Simulation summary

compound; symmetry; case; functional; result
YInO2; R3m; -; r²SCAN; "mass per unit volume 5.41 g/cc; energy relative to the most stable decomposition products 292 meV/atom; atomization energy per atom 5.56 eV per atom"
Bi₄CoRh₃Te₄; No. 146; temperature: 300; r²SCAN+rVV10; κL along c at room temperature (r2SCAN-BTE) 10.25 W m⁻¹ K⁻¹
YGaAl; No. 194; -; r²SCAN; "shear modulus 48 GPa; elastic modulus 118 GPa"
Cs₅TlSc₂(BO₃)₄; No. 1; -; r²SCAN; enthalpy of formation -2.56 eV per atom
Zr₆ReOs₂; No. 139; gap: HSE06, wavelength: 365, period: 100, width: 30, height: 150; r²SCAN, with independent particles; "real part of the film's complex refractive index at 365 nm 3.14; 365 nm k value of the film 3.37"
ZnMnS₂; No. 115; temperature: 300; r²SCAN; "Γ_4ph/Γ_total of heat-carrying phonons at room temperature (r2SCAN, BTE) 24.0 %; phonon MFP at 50% of cumulative κL at room temperature from the Boltzmann transport equation with r2SCAN 255.1 nm"
Cd₂Ge₂AsP₃; No. 7; -; G0W0@r²SCAN; "hole complexity factor (G0W0) 1.3; minimum directional hole effective mass (G₀W₀) 0.20 m₀; mh* (G0W0, heaviest direction) 1.11 m₀; assured hole complexity factor (G0W0) 1.3; assured DOS mass md* for holes from G₀W₀ 0.50 m₀"
Ca2Mg(CO3)3; C2; (30-1) surface; r²SCAN; E_surf 0.47 J/m^2
MgBeSe₂; No. 122; -; r²SCAN; net magnetization 0.00 Bohr magnetons per atom
Mg₆GaGe₂; No. 189; -; r²SCAN; net magnetization 0.00 Bohr magnetons per atom
Ba3Pt; P-3m1; -; r²SCAN+rVV10; "mass per unit volume 5.11 g/cc; energy relative to the most stable decomposition products 44 meV/atom; atomization energy per atom 3.69 eV per atom; Fermi-level density of states 0.51 per eV per atom"
CdHfN2; I-42d; -; r²SCAN+rVV10; bulk modulus 142 GPa
CsCuTe; No. 194; -; r²SCAN+rVV10; enthalpy of formation -0.69 eV per atom
pyrite-type CdSe₂; -; -; r²SCAN+rVV10; "κL along a at room temperature (BTE, r2SCAN) 1.71 W m⁻¹ K⁻¹; lattice thermal conductivity along the b axis at room temperature (BTE, r2SCAN) 1.71 W m⁻¹ K⁻¹; κL along c at room temperature (r2SCAN-BTE) 1.71 W m⁻¹ K⁻¹; phonon MFP at 50% of cumulative κL at room temperature from the Boltzmann transport equation with r2SCAN 25.3 nm; lattice contribution to the thermal conductivity at room temperature (directional average, single isotope per element, r2SCAN + BTE) 1.71 W m⁻¹ K⁻¹; Γ_4ph/Γ_total of heat-carrying phonons at room temperature (r2SCAN, BTE) 11.0 %"
ordered Hg₀.₅Zn₀.₅I₂; No. 82; -; r²SCAN; average volume per atom 41.1 Å³ per atom
Tl₂PtSe₂ (010) surface; No. 55; -; r²SCAN+rVV10; E_surf 0.48 J/m^2